{"formula": "Ca12Al14O33", "sg": "I-4", "xc": "r2SCAN+D3", "remark": "the highest polar mode's", "νTO(Γ) [1/cm]": 942}
{"formula": "NiWO4", "sg": "P2/c", "xc": "BLYP", "remark": "the highest polar mode's", "νTO(Γ) [1/cm]": 783}
{"formula": "2H-tin disulfide", "xc": "r2SCAN+D3", "remark": "the highest polar mode's", "νTO(Γ) [1/cm]": 345}
{"formula": "3C-SiC", "sg": "F-43m", "xc": "r2SCAN+D3", "νTO(Γ) [1/cm]": 807, "lab value": "zone-centre TO phonon 796 cm⁻¹ (3C, bulk value)"}